{"compound": "Y5SbTe5", "space_group": "C2/m", "system": "121Sb Mössbauer spectrum", "method": "r2SCAN+rVV10", "δ(Sb) relative to InSb [mm/s]": 1.71, "Sb Mössbauer quadrupole coupling constant e²qQ [mm/s]": -1.43, "Vzz(Sb) [×10²¹ V/m²]": 3.27, "antimony electric field gradient (EFG) asymmetry parameter": 0.12}
{"compound": "rhombohedral TaSb₃S₈", "space_group": "R3̄m", "system": "121Sb Mössbauer parameters", "method": "r2SCAN+rVV10", "δ(Sb) relative to InSb [mm/s]": -4.17, "Sb Mössbauer quadrupole coupling constant e²qQ [mm/s]": 1.42, "Vzz(Sb) [×10²¹ V/m²]": -3.25, "antimony electric field gradient (EFG) asymmetry parameter": 0.48}
{"compound": "trigonal ordered Hf₀.₅Zr₀.₅Sb₀.₅As₀.₅", "space_group": "P3̄m1", "system": "121Sb Mössbauer parameters", "method": "r²SCAN", "δ(Sb) relative to InSb [mm/s]": 1.59, "Sb Mössbauer quadrupole coupling constant e²qQ [mm/s]": 1.42, "Vzz(Sb) [×10²¹ V/m²]": -3.25, "antimony electric field gradient (EFG) asymmetry parameter": 0.00}
{"compound": "tetragonal SrYb₂SbBr₃", "space_group": "P4/mmm", "system": "121Sb Mössbauer parameters", "method": "r2SCAN+rVV10", "δ(Sb) relative to InSb [mm/s]": 1.80, "Sb Mössbauer quadrupole coupling constant e²qQ [mm/s]": 1.70, "Vzz(Sb) [×10²¹ V/m²]": -3.89, "antimony electric field gradient (EFG) asymmetry parameter": 0.00}
{"compound": "MnSbSe3", "space_group": "Pnma", "system": "121Sb Mössbauer spectrum", "method": "r2SCAN+rVV10", "δ(Sb) relative to InSb [mm/s]": -5.57, "Sb Mössbauer quadrupole coupling constant e²qQ [mm/s]": 6.48, "Vzz(Sb) [×10²¹ V/m²]": -14.8, "antimony electric field gradient (EFG) asymmetry parameter": 0.20}
{"compound": "tetragonal Ti₄SnSb₂", "space_group": "I4̄2d", "system": "121Sb Mössbauer parameters", "method": "r²SCAN", "δ(Sb) relative to InSb [mm/s]": 1.77, "Sb Mössbauer quadrupole coupling constant e²qQ [mm/s]": -1.46, "Vzz(Sb) [×10²¹ V/m²]": 3.33, "antimony electric field gradient (EFG) asymmetry parameter": 0.86}
{"compound": "rhombohedral NaAg₂SbCl₆", "space_group": "R3", "system": "121Sb Mössbauer parameters", "method": "r2SCAN+rVV10", "δ(Sb) relative to InSb [mm/s]": -10.59, "Sb Mössbauer quadrupole coupling constant e²qQ [mm/s]": 0.32, "Vzz(Sb) [×10²¹ V/m²]": -0.73, "antimony electric field gradient (EFG) asymmetry parameter": 0.00}
{"compound": "Ge2SbO6", "space_group": "C2/c", "system": "121Sb Mössbauer spectrum", "method": "r²SCAN", "δ(Sb) relative to InSb [mm/s]": -2.31, "Sb Mössbauer quadrupole coupling constant e²qQ [mm/s]": -1.77, "Vzz(Sb) [×10²¹ V/m²]": 4.04, "antimony electric field gradient (EFG) asymmetry parameter": 0.74}
{"compound": "RhSbTe", "space_group": "P21/c", "system": "121Sb Mössbauer spectrum", "method": "r²SCAN", "δ(Sb) relative to InSb [mm/s]": -0.24, "Sb Mössbauer quadrupole coupling constant e²qQ [mm/s]": -13.16, "Vzz(Sb) [×10²¹ V/m²]": 30.0, "antimony electric field gradient (EFG) asymmetry parameter": 0.06}
{"compound": "orthorhombic NaSr₃Sb₂H", "space_group": "Immm", "system": "121Sb Mössbauer parameters", "method": "r2SCAN+rVV10", "δ(Sb) relative to InSb [mm/s]": 1.57, "Sb Mössbauer quadrupole coupling constant e²qQ [mm/s]": -2.18, "Vzz(Sb) [×10²¹ V/m²]": 4.97, "antimony electric field gradient (EFG) asymmetry parameter": 0.56}
{"compound": "trigonal SrZn₂Sb₂", "space_group": "P3̄m1", "system": "121Sb Mössbauer parameters", "method": "r2SCAN+rVV10", "δ(Sb) relative to InSb [mm/s]": 1.34, "Sb Mössbauer quadrupole coupling constant e²qQ [mm/s]": 2.35, "Vzz(Sb) [×10²¹ V/m²]": -5.35, "antimony electric field gradient (EFG) asymmetry parameter": 0.00}
{"compound": "rhombohedral CaIn₂Sb₂", "space_group": "R3̄m", "system": "121Sb Mössbauer parameters", "method": "r2SCAN+rVV10", "δ(Sb) relative to InSb [mm/s]": 0.85, "Sb Mössbauer quadrupole coupling constant e²qQ [mm/s]": 3.85, "Vzz(Sb) [×10²¹ V/m²]": -8.78, "antimony electric field gradient (EFG) asymmetry parameter": 0.00}
{"compound": "Zr5GaSb3", "space_group": "P63/mcm", "system": "121Sb Mössbauer spectrum", "method": "r²SCAN", "δ(Sb) relative to InSb [mm/s]": 1.89, "Sb Mössbauer quadrupole coupling constant e²qQ [mm/s]": 2.79, "Vzz(Sb) [×10²¹ V/m²]": -6.36, "antimony electric field gradient (EFG) asymmetry parameter": 0.79}
{"compound": "cubic Sc₄Sb₃", "space_group": "I4̄3d", "system": "121Sb Mössbauer parameters", "method": "r²SCAN", "δ(Sb) relative to InSb [mm/s]": 1.61, "Sb Mössbauer quadrupole coupling constant e²qQ [mm/s]": -2.09, "Vzz(Sb) [×10²¹ V/m²]": 4.76, "antimony electric field gradient (EFG) asymmetry parameter": 0.00}
{"compound": "tetragonal Y₃Pd₁₂Sb", "space_group": "P4/mmm", "system": "121Sb Mössbauer parameters", "method": "r²SCAN", "δ(Sb) relative to InSb [mm/s]": 0.45, "Sb Mössbauer quadrupole coupling constant e²qQ [mm/s]": -0.08}
{"compound": "triclinic CoSb₂F₁₂", "space_group": "P1̄", "system": "121Sb Mössbauer parameters", "method": "r2SCAN+rVV10", "δ(Sb) relative to InSb [mm/s]": 9.70, "Sb Mössbauer quadrupole coupling constant e²qQ [mm/s]": -2.25, "Vzz(Sb) [×10²¹ V/m²]": 5.13, "antimony electric field gradient (EFG) asymmetry parameter": 0.24}
{"compound": "Dy4GaSbS9", "space_group": "Aea2", "system": "121Sb Mössbauer spectrum", "method": "r²SCAN", "δ(Sb) relative to InSb [mm/s]": -4.57, "Sb Mössbauer quadrupole coupling constant e²qQ [mm/s]": 11.19, "Vzz(Sb) [×10²¹ V/m²]": -25.5, "antimony electric field gradient (EFG) asymmetry parameter": 0.65}
{"compound": "hexagonal Hf₃Zr₇Ga₃Sb₃", "space_group": "P6̄2m", "system": "121Sb Mössbauer parameters", "method": "r²SCAN", "δ(Sb) relative to InSb [mm/s]": 2.29, "Sb Mössbauer quadrupole coupling constant e²qQ [mm/s]": 4.47, "Vzz(Sb) [×10²¹ V/m²]": -10.2, "antimony electric field gradient (EFG) asymmetry parameter": 0.73}
{"compound": "Sc2SbTe", "space_group": "P4/mmm", "system": "121Sb Mössbauer spectrum", "method": "r2SCAN+rVV10", "δ(Sb) relative to InSb [mm/s]": 1.55}
{"compound": "tetragonal RbCaSb", "space_group": "P4/nmm", "system": "121Sb Mössbauer parameters", "method": "r2SCAN+rVV10", "δ(Sb) relative to InSb [mm/s]": 1.34, "Sb Mössbauer quadrupole coupling constant e²qQ [mm/s]": -1.77, "Vzz(Sb) [×10²¹ V/m²]": 4.03, "antimony electric field gradient (EFG) asymmetry parameter": 0.00}
{"compound": "monoclinic Sr₂AmSbO₆", "space_group": "P2₁/c", "system": "121Sb Mössbauer parameters", "method": "r²SCAN", "δ(Sb) relative to InSb [mm/s]": 7.80, "Sb Mössbauer quadrupole coupling constant e²qQ [mm/s]": 0.64, "Vzz(Sb) [×10²¹ V/m²]": -1.47, "antimony electric field gradient (EFG) asymmetry parameter": 0.84}
{"compound": "hexagonal NdAuSb", "space_group": "P6₃/mmc", "system": "121Sb Mössbauer parameters", "method": "r²SCAN", "δ(Sb) relative to InSb [mm/s]": 1.29, "Sb Mössbauer quadrupole coupling constant e²qQ [mm/s]": 4.79, "Vzz(Sb) [×10²¹ V/m²]": -10.9, "antimony electric field gradient (EFG) asymmetry parameter": 0.00}
{"compound": "NiSbO4", "space_group": "I41md", "system": "121Sb Mössbauer spectrum", "method": "r²SCAN", "δ(Sb) relative to InSb [mm/s]": 7.90, "Sb Mössbauer quadrupole coupling constant e²qQ [mm/s]": 3.36, "Vzz(Sb) [×10²¹ V/m²]": -7.66, "antimony electric field gradient (EFG) asymmetry parameter": 0.63}
{"compound": "tetragonal MnPd₁₄Sb", "space_group": "P4/mmm", "system": "121Sb Mössbauer parameters", "method": "r²SCAN", "δ(Sb) relative to InSb [mm/s]": 1.91, "Sb Mössbauer quadrupole coupling constant e²qQ [mm/s]": 1.42, "Vzz(Sb) [×10²¹ V/m²]": -3.23, "antimony electric field gradient (EFG) asymmetry parameter": 0.00}